At the mBEEF level, trigonal NbMoSi2C4 (P3m1, #156) (P3m1 order with 30% unlike pairs) (remark: doubtful: it includes the strain energy of another functional's geometry) shows a formation energy per atom of 0.15 eV per atom. At the DFT-PBEsol level, rhombohedral DyAgCu3Au (R3m, #160) shows a formation energy per atom of -0.31 eV per atom. According to rev-vdW-DF2, rhombohedral Ru3Te4 (R-3m, #166) has a formation energy per atom of 0.07 eV per atom. At the SCAN level, tetragonal Ta3Au2 (I4/mmm, #139) (remark: doubtful: it includes the strain energy of another functional's geometry) shows a formation energy per atom of -0.24 eV per atom.